Calculated properties

CoScSn4 (space group Fmmm), neutral Sn vacancy defect (v_Sn) (site 1 of 2), 24-site supercell; hybrid DFT (HSE06); density of electronic states g(E) within roughly 0.4 eV on either side of the Fermi level 0.397 states/eV per atom